DFT results

PET-OMat-S (machine-learned potential) predicts that TiTaIrNi5 [Pmm2] (-0.5% biaxial strain in the (010) plane) has a V/N of 12 Å^3/atom. rev-vdW-DF2 predicts that ScAl6BN8 [P3m1] has a directional harmonic mean hole mass ⟨1/m_h*⟩⁻¹ of 1.011 m_0. HSE predicts that Ca2ZnO3 (calcium zinc oxide) [P-3m1] has a formation enthalpy of -2.5 eV/atom. LDA predicts that C10H6F6N2O2 [P-1] (remark: doubtful) has a directional harmonic mean hole mass ⟨1/m_h*⟩⁻¹ of 5.778 m_0.